First-principles data

Compound & Symmetry & Theory & Calculated lowest direct band-to-band transition energy minus band gap in DD-RSH-CAM [eV] \\
\hline
sinhalite (MgAlBO$_{4}$) & - & DD-RSH-CAM & 0.07 \\
LiGeSbSe$_{3}$ & P3m1 & DD-RSH-CAM with spin-orbit coupling & 0.04 \\
LiSb$_{3}$O$_{8}$ & C2/c & DD-RSH-CAM with spin-orbit coupling & 0.00 \\
pyroxene-type BiGaO$_{3}$ & - & DD-RSH-CAM with spin-orbit coupling & 0.02 \\
Al4CO4 & Cmc21 & DD-RSH-CAM & 0.13 \\
stannite-type Cu$_{2}$ZnSiTe$_{4}$ & - & DD-RSH-CAM with spin-orbit coupling & 0.13 \\
ZrSnO4 & Cmmm & DD-RSH-CAM with spin-orbit coupling & 0.00 \\
K$_{6}$HgS$_{4}$ & P6$_{3}$mc & DD-RSH-CAM with spin-orbit coupling & 0.00 \\